Simulation summary

Within DFT-HSE06, ordered Ga$_{0.4}$Al$_{0.6}$P (space group #119) is found to have a computed largest energy gap near the Fermi level of 2.264 eV and a computed energy gap between occupied and unoccupied states of 2.264 eV.
AlO$_{3}$Ti (space group #62) was studied in DFT-PBEsol, where its computed band-gap energy equals 0.00 eV.
Zr on the W site in D019 Ir$_{3}$W (sublattice concentration 1/6) was studied in N12, where its electronic density of states near the Fermi level (within about 0.4 eV) equals 0.526 states/eV per atom.
A neutral Sb antisite on the Ga site (site 1 of 6) in Ga$_{6}$InP$_{3}$Sb$_{4}$ (space group #8) (42-atom host supercell, chemical potentials taken from the elemental phases) was studied in optB88-vdW (remark: doubtful: it includes the strain energy of another functional's geometry), where its E$_{f}$ equals 1.64 eV.
Within AM05, Sb substituting for Si in β-Si3N4 (space group P63/m) (1 in 12) (remark: doubtful) is found to have a net spin magnetization integrated over the cell of 0.500 Bohr magnetons and a max. atomic spin moment m$_{s}$ of 0.071 Bohr magnetons.
Cu substituting for Al (next to 1 C and 3 N) in Al8C3N4 (space group R-3m) (1 in 24) was studied in r2SCAN+rVV10 (remark: doubtful: it includes the strain energy of another functional's geometry), where its substitution energy equals 4.94 eV.
Tl on the Mg site in Mg$_{2}$Pt (space group #140) (sublattice concentration 1/16) was studied in DFT-r2SCAN, where its substitution energy equals 0.95 eV.
Nb on the Sn site in Ruddlesden–Popper Ba$_{3}$O$_{7}$Sn$_{2}$ (sublattice concentration 1/4) was studied in r2SCAN+rVV10 (remark: doubtful: the moment doesn't fit the electron count, so bands are partly filled on this k-mesh), where its net spin magnetization integrated over the cell equals 0.875 Bohr magnetons and its max. atomic spin moment m$_{s}$ equals 0.461 Bohr magnetons.
Within DFT-r2SCAN, Mo on the Ge site (site 2 of 3) in triclinic CaGe$_{2}$O$_{5}$ (sublattice concentration 1/12) is found to have a net spin magnetization integrated over the cell of 2 Bohr magnetons and a max. atomic spin moment m$_{s}$ of 1.185 Bohr magnetons.
CuGa$_{6}$Pd$_{5}$(010) surface (space group #65) (13.0 Å slab) was studied in DFT-PBEsol, where its E$_{surf}$ equals 0.97 J/m².
The (10-11) surface of Ta3In2Se6 (space group R32) (5.0 Å film) was studied in DFT-HSE06, where its vacuum work function equals 4.36 eV.
A (100)-oriented surface of AgF$_{3}$ (silver trifluoride) (space group #62) (8.6 Å slab) was studied in DFT-r2SCAN, where its electronic density of states near the Fermi level (within about 0.2 eV) equals 0.283 states/eV per atom.
Within BLYP, a neutral Pb vacancy (site 1 of 3) in ordered PbS$_{0.8}$Te$_{0.2}$ (space group #71) (30 atoms per supercell) is found to have a computed largest energy gap near the Fermi level of 0.842 eV and a computed energy gap between occupied and unoccupied states of 0.000 eV.
Within rMS-RPBEl, a neutral In vacancy (site 2 of 2) in GaIn$_{3}$N$_{6}$Sc$_{2}$ (space group #12) (36 atoms per supercell) (remark: doubtful: the cells may differ in a second way, such as a distortion that only some of them made, so their differences needn't come from the stated change) is found to have a computed largest energy gap near the Fermi level of 0.752 eV and a computed energy gap between occupied and unoccupied states of 0.000 eV.
Mg on the Sb site in Cu$_{2}$LiSbSe$_{4}$ (space group #121) (sublattice concentration 1/4) was studied in DFT-PBEsol, where its substitution energy equals -0.82 eV.
CoH$_{6}$LaSr(110) surface (space group #216) (10.3 Å slab) was studied in PBEsol+SOC, where its net magnetic moment μ equals 0.08 μB per atom.